DFT results

1. hexagonal MoP (molybdenum phosphide) (P-6m2, No. 187), freestanding 1.13-nm-thick (11-20)-oriented thin film, 7-atomic-layer slab, ordered Cl adsorption on the top side at a coverage of 5.6 × 10¹⁴ atoms/cm², conduction along [0001] at 300 K: PBEsol on rescaled r2SCAN geometries (remark: not checked against measurements; functionals differ widely on its moments; the adsorbed atoms are so close that they probably repel and overlap; for the clean film: very sensitive to the Fermi level) ballistic conductance normalised by that of the bare film for the same transport direction 1.23
2. tetragonal NbP (niobium phosphide) (I4_1md, No. 109), freestanding 0.66-nm-thick (112)-oriented thin film, asymmetric slab of 6 atomic layers, ordered O adlayer of 3.4 atoms/nm² on the Nb-terminated top surface, T = 300 K, transport along [1-10]: DFT (r2SCAN) (remark: not checked against measurements; for the clean film: magnetic here, unlike the bulk, perhaps spuriously; for the clean film: functionals differ widely on its moments) ballistic conductance normalised by that of the bare film for the same transport direction 1.58
3. tetragonal TaP (tantalum phosphide) (I4_1md, No. 109), freestanding 1.14-nm-thick (001)-oriented thin film, 8-atomic-layer asymmetric slab, ordered H adsorption on the Ta-terminated top side at 9 × 10¹⁴ atoms/cm², 300 K, conduction along the high-conductance in-plane <100> axis: PBEsol + non-self-consistent spin-orbit coupling on rescaled r2SCAN geometries (remark: not checked against measurements; for the clean film: functionals differ widely on its moments) ballistic conductance normalised by that of the bare film for the same transport direction 0.698
4. tetragonal TaAs (tantalum arsenide) (I4_1md, No. 109), freestanding 1.17-nm-thick (001)-oriented thin film, 8-atomic-layer asymmetric slab, ordered H adsorption on the Ta-terminated top side at 8.4 × 10¹⁴ atoms/cm², 300 K, conduction along the high-conductance in-plane <100> axis: PBEsol on rescaled r2SCAN geometries (remark: not checked against measurements; for the clean film: a lower magnetic state may have been missed) ballistic conductance normalised by that of the bare film for the same transport direction 1.02